{"formula": "a-InGaZnO4 (cooling rate 3 K/ps)", "case": "O atom (bonded to 1 Ga and 2 Zn; 2.99 Å from the defect) at an O vacancy holding one H (charge -1; as H on metal; the missing O was bonded to 1 Ga and 3 Zn; nearest metals Zn at 2.0 Å, Ga at 2.0 Å, In at 2.1 Å, Zn at 2.8 Å and Ga at 2.9 Å)", "xc": "HSE06 on r²SCAN geometries", "remark": "such values missed their lab check; a learned potential made the glass; metals trap two of the electrons, and in HSE06 such forms are almost never as stable as charge +1", "quadrupole coupling C_Q of ¹⁷O [MHz]": 3.85}